DFT results

non-crystalline InGaZnO4, O atom (neighbours Ga at 1.81 Å (which has 4 O), Ga at 1.94 Å (5 O), In at 2.07 Å (5 O)), defect-free quenched configuration #6, spectral broadening 1 eV, measured ZnO peak used as the energy calibration standard
functional: LAK with a full core hole on r2SCAN geometries
remark: not checked against measurements; a learned potential made the glass
O K-edge absorption intensity at the top of peak 1 of 4 (as a cross section): 1.02 Mb
cross section at the 2nd of 4 maxima in the O K-edge NEXAFS: 0.68 Mb
photoabsorption cross-section σ at the 3rd of 4 O K-edge peaks: 0.72 Mb
peak absorption cross section σ_peak at the oxygen K edge (4th peak out of 4): 0.54 Mb